Calculated properties

Crystal, System, Theory, Remark, Lowest segregation energy relative to the same kind of site in bulk NiSi (negative if bound) [eV]
interstitial B at the (110) twin boundary in MnP-type NiSi, 1.47 solute atoms per nm², RPBE, not checked against measurements, -0.51